Simulation summary

triclinic lithium nickel tin oxide (Li5Ni3Sn2O10) (space group No. 2) by HSE06 -> theoretical Eg 1.4 eV
trigonal zirconium niobium indium carbide (ZrNb3In2C2) (space group No. 156) by r2SCAN -> theoretical Eg 0.0 eV
BaSrSn2Se4 (space group P2/m) by HSE06 -> theoretical Eg 1.6 eV
monoclinic thallium indium uranium bromide (TlIn2UBr8) (space group No. 10) by r2SCAN+rVV10 -> theoretical Eg 0.0 eV
triclinic sodium copper manganese bromide (Na2CuMnBr6) (space group No. 1) by r2SCAN+U+rVV10 -> theoretical Eg 0.7 eV
rhombohedral samarium rhodium hydride (SmRhH6) (space group No. 166) by r2SCAN (remark: 4f levels left out) -> theoretical Eg 1.6 eV
orthorhombic holmium manganese oxide (HoMn2O5) (space group No. 55) by HSE06 (remark: 4f levels left out) -> theoretical Eg 3.1 eV
monoclinic BaB4O6F2 (space group No. 9) by HSE06 -> theoretical Eg 7.0 eV
stannite CuZn2GaSe4 (space group No. 121) by HSE06 -> theoretical Eg 1.8 eV
Sr4Ti3VO12 (space group I4/mmm) by HSE06 -> theoretical Eg 2.2 eV
monoclinic CaTa6C3S6 (space group No. 12) by r2SCAN -> theoretical Eg 0.0 eV
orthorhombic sodium palladium platinum oxide (NaPdPtO4) (space group No. 74) by HSE06 -> theoretical Eg 2.0 eV